First-principles data

r²SCAN on HSE06 geometries run on wurtzite gallium nitride, complex formed by a Mn-for-Ga substitution and a Sn-for-Ga substitution, charge +1, spin 2, about C1 symmetry, nucleus: Ga with 4 N at 1.94 to 1.96 Å, 3.16 Å from the atom with the most spin finished: nuclear quadrupole coupling constant (NQCC) of gallium-69 = 5.87 MHz, ∫(ρ↑ − ρ↓) dV over the atom's Voronoi cell = 0.011 electrons
DD-PBE0 on HSE06 geometries run on β-gallium oxide in C2/m, Os-for-Ga substitution, charge +1, spin 1, on the Ga site with 6 O at a mean 2.00 Å, about Cs symmetry, nucleus: Ga with 4 O at 1.82 to 1.88 Å, 3.38 Å from the atom with the most spin, mean of 2 alike (remark: the sign means little, as η is near 1) finished: nuclear quadrupole coupling constant (NQCC) of gallium-69 = -22.7 MHz
PBEsol on HSE06 geometries run on m-zirconia, complex formed by a Ga-for-Zr substitution and a N-for-O substitution, charge +1, spin 1/2, on the O site with 3 Zr at a mean 2.09 Å, about C1 symmetry, nucleus: Ga with 4 O at 1.85 to 2.17 Å and 1 N at 1.93 Å, part of the defect, 1.93 Å from the atom with the most spin (remark: this charge is never the stable one) finished: nuclear quadrupole coupling constant (NQCC) of gallium-69 = -24.1 MHz, ∫(ρ↑ − ρ↓) dV over the atom's Voronoi cell = -0.002 electrons